First-principles data

With DFT-HSE06, we obtain for Al4PAs3 in P3m1 a calculated direct gap Eg,dir of 2.555 eV and a hole eff. mass (directional harmonic avg.) of 0.333 m_0.
With DFT-r2SCAN, we obtain for a magnesium orthosilicate(0 0 1) slab in Fddd (t_film = 5.4 Å) a calculated direct gap Eg,dir of 3.992 eV. Experiment gives bulk Mg2SiO4 (forsterite, Pnma) a band gap of 8.8 eV.
With DFT-HSE06, we obtain for a CdMgTe2(11-20) slab in R3m (t_film = 11.4 Å) a calculated direct gap Eg,dir of 2.574 eV.
With HISS, we obtain for a TlLi2Cl3(0 1 0) slab in Immm (t_film = 10.2 Å) a calculated direct gap Eg,dir of 5.461 eV.
Calculations on an InCdLiSe3(0 1 0) slab in Cm (t_film = 10.5 Å) with rMS-RPBEl yield a calculated direct gap Eg,dir of 2.013 eV.
With N12-SX, we obtain for a ZnCd4Te5(1 0 0) slab in I-4 (t_film = 10.1 Å) a calculated direct gap Eg,dir of 1.884 eV. Experiment gives Cd0.8Zn0.2Te (alloy, F-43m) an optical gap of 1.57 eV (300 K, transmission cut-on energy, optical transmission).
With sX-LDA, we obtain for the (11-20) surface of CsHSe in R3m (11.2 Å film) a calculated direct gap Eg,dir of 3.225 eV.
Calculations on Ca4SrS5 in C2/m with HISS yield a calculated direct gap Eg,dir of 4.486 eV.